Simulation summary

BaCaHfO₆Zr [No. 82] (-0.5% equibiaxial strain in (100)) was studied in r2SCAN (remark: doubtful), where its harmonic average of the effective mass of holes over crystal directions equals 1.368 m₀.

BGa₇P₈ [No. 6] was studied in PBEsol, where its harmonic average of the effective mass of holes over crystal directions equals 0.276 m₀, its isotropic shear modulus μ (Hill approximation) equals 58.26 GPa, its polycrystalline Young's modulus (Hill) equals 144.2 GPa, its Poisson's ratio (Voigt–Reuss–Hill average) equals 0.237 and its estimated Vickers hardness (empirical correlation) equals 8.797 GPa.